| crystal | space group | system | theory | remark | result | observed |
|---|---|---|---|---|---|---|
| K2TlBr3 | Immm, No. 71 | - | mBEEF | doubtful | m_h* (harmonic average over directions) 1.050 mₑ | - |
| Cr2ZnN | P63/mmc, No. 194 | - | optB88-vdW | without LO-TO splitting | highest Γ-point phonon frequency 632 cm^-1 | - |
| LaIrGa2 | Cmcm, No. 63 | - | vdW-DF-C09 | - | mean density of states in a window of roughly ±0.2 eV centred on E_F 0.670 states/eV per atom | - |
| Hf2ZrSiO8 | P-42m, No. 111 | on the lattice of Hf2ZrTiO8 | PBEsol | doubtful | m_h* (harmonic average over directions) 2.805 mₑ | - |
| MgCdHg2Se4 | P3m1 | -3% biaxial strain in the (0001) plane | PET-OMAD-S (machine-learned potential) | - | E_strained − E_unstrained 12.37 meV/atom; average in-plane stress (σ_xx + σ_yy)/2 (tensile > 0) -2.383 GPa | - |
| Cs2PdTeO6 | P-3m1, No. 164 | - | r2SCAN | - | G_VRH 14.53 GPa; Young's modulus (Voigt–Reuss–Hill average) 38.53 GPa; C11 43.31 GPa; C12 19.63 GPa; C13 8.00 GPa | - |
| cubic K2TeBr6 | Fm-3m, No. 225 | - | PBEsol | - | m_e* 0.34 mₑ | - |
| MgGa2SiN4 | Pmm2, No. 25 | - | mBJ | - | calculated lowest direct bandgap 2.763 eV | - |
| CdZrF6 | R-3, No. 148 | - | CHGNet 0.3.0 (machine-learned potential) | doubtful: the cell is unstable against strain in DFT | bulk modulus K 7 GPa | - |
| ZrSe2O6 | P-3m1, No. 164 | - | r2SCAN+D3(BJ) | - | enthalpy of formation -1.80 eV per atom | ZrSe2O6 (phase not stated): formation enthalpy -1609.5 kJ/mol (298.15 K, HF solution calorimetry) |
| Fe2S3N | Cc | - | PBEsol | - | mean density of states in a window of roughly ±0.4 eV centred on E_F 0.365 states/eV per atom; spin polarization P close to the Fermi level -5.11 %; largest local spin magnetic moment μ_spin 0.236 μ_B; relative energy E_rel (reference: Pm ordering) -50.55 meV/atom | - |
| NbRu5NiAl5 | I-4m2, No. 119 | - | HSEsol+SOC | - | mean density of states in a window of roughly ±0.4 eV centred on E_F 0.280 states/eV per atom | - |
| Y2TaNbSi2 | P-4m2, No. 115 | - | HSE06 | without LO-TO splitting | highest Γ-point phonon frequency 320 cm^-1 | - |
| RuP4 | C2221 | - | BLYP | - | enthalpy of formation -0.33 eV per atom | - |
| RhAg3Cu4 | P2/m, No. 10 | +2.4% biaxial strain in the (001) plane | r2SCAN | - | unit cell dimension a 4.826 Å; b 2.770 Å; unit-cell edge length c 8.757 Å; density 9.803 g/cc; avg. NN distance r_NN 2.632 Å; distance from silver to the closest atom in its first coordination shell 2.603 Å | - |
| SrPbPBr | Pmm2, No. 25 | - | rMGGAC | - | onset of the high-absorption region (α ≥ 10/μm) 2.607 eV; reflectivity R(λ = 589 nm) 20.93 %; real refractive index (589 nm) 2.615; absorption index k at 589 nm 0.401; real refractive index (193 nm) 1.232; absorption index k at 193 nm 1.051 | - |